According to r2SCAN, Cr on Ga's site in β-Ga2O3 in C2/m (on the Ga site with 6 O neighbours at a mean 2.00 Å, net spin 2 μB at charge +1 and 3 μB at charge 0) (remark: the host also self-traps holes; such energies were too low in their lab check) has a vertical photoionization energy (hole release from charge +1) of 1.65 eV.
At the r2SCAN level, vanadium on the Ga site in monoclinic InGaZnO4 in P2/m, #10 (with its cations ordered, net spin 0 μB at charge +2 and 1 μB at charge +1) (remark: such energies were too low in their lab check) shows a vertical photoionization energy (electron release from charge +1) of 1.64 eV and a vertical emission energy if radiative (hole capture at charge +1) of 0.15 eV.
According to r2SCAN, a nearest-neighbor Sb_{Si}–V_{Si} pair in Si (net spin 1 μB at charge 0 and 0 μB at charge -1, in a metastable form at charge 0) (remark: the spin is unsure; may be a broken-symmetry spin state; it has rearranged away from the named sites; a lower electronic state was found; such energies were too low in their lab check) has a vertical photoionization energy (electron release from charge -1) of 0.39 eV and a vertical emission energy if radiative (hole capture at charge -1) of 0.38 eV.
At the DD-r2SCAN level, Mo on Hf's site in monoclinic HfO2 in P21/c (net spin 2 μB at charge -2 and 1 μB at charge -3) (remark: one charge is never the lowest (negative U); such values missed their lab check) shows a vertical photoionization energy (electron release from charge -3) of 1.76 eV.